derived from the RPA on formation and cohesion (on r2SCAN's orbitals) gives monoclinic Pd<sub>7</sub>In<sub>5</sub> (space group C2/m) an E<sub>form</sub>(RPA) of the compound, normalized to one In atom of -1.42 eV. derived from the RPA on formation and cohesion (on r2SCAN's orbitals) gives tetragonal Y<sub>3</sub>In<sub>2</sub> (space group P4/mbm) an E<sub>form</sub>(RPA) of the compound, normalized to one In atom of -1.11 eV. derived from the RPA on formation and cohesion (on r2SCAN's orbitals) gives InSb-IV (space group Cmcm) an E<sub>form</sub>(RPA) of the compound, normalized to one In atom of -0.07 eV.